- orthorhombic ZrTiNbN₃ (#44), (010) surface plane, slab thickness = 6.6 Å: r2SCAN electronic DOS in a window of about ±0.2 eV centered on the Fermi energy 0.364 states/eV per atom